Compound	Symmetry	Theory	Remark	Result
AlAs(110)/MgTe2(110) heterostructure	-	r²SCAN+rVV10 with HSE06 band edges	-	hole barrier from AlAs into MgTe2 -0.209 eV; electron barrier from MgTe2 into AlAs 0.0285 eV
PbTe(111) on top of BaSiO3(001)	-	r²SCAN+rVV10	-	work of separation W_sep 0.424 J/m^2; minimum distance across the interface d_min 2.31 Å; interface dipole 0.899 eV
SmSI(0001)/Te2O5(100) heterostructure	-	r²SCAN+rVV10 with HSE06 band edges	4f levels left out	hole barrier from SmSI into Te2O5 1.79 eV; electron barrier from Te2O5 into SmSI 1.63 eV
R3c BiFeO3(11-20) on Fm-3m K2Se(110)	-	r²SCAN+rVV10 with HSE06 band edges	-	hole barrier from BiFeO3 into K2Se -0.560 eV; electron barrier from K2Se into BiFeO3 -0.141 eV
La on In2AsP(110)	-	r²SCAN with HSE06 band edges	this method failed a lab check: a barrier's change between two contacts on one III–V crystal; this method failed a lab check: a barrier's change between two nitrides or other such compounds on Si or Ge	electron barrier height 0.0487 eV; hole barrier height 0.702 eV
Cmc21 SrBi2Ta2O9(100) on Fd-3m Si(110), fit 2	-	r²SCAN+rVV10 with HSE06 band edges	-	hole barrier from SrBi2Ta2O9 into Si -3.08 eV; electron barrier from Si into SrBi2Ta2O9 -0.464 eV
Y2Ga7	P-3m1	r²SCAN	-	calculated band gap E_g 0.00 eV
RbMnF3(110) on top of AlAs(110)	-	r²SCAN+rVV10	-	work of separation W_sep 1.24 J/m^2; minimum distance across the interface d_min 1.82 Å; interface dipole -1.27 eV